First-principles data

When K3Tl3OsO8 (space group C2/m, no. 12) is calculated with DFT-r2SCAN, the density-of-states mass of conduction electrons is 3.2 m_0, the effective conduction band density of states (300 K) is 1.5e+20 per cm³, the splitting between the lowest CB and the next like-spin CB is 0.05 eV, the effective mass of a hole (m*h) is 3.9 m_0, the valence band DOS mass is 3.6 m_0 and the hole effective density of states (Nv) at 300 K is 1.7e+20 per cm³.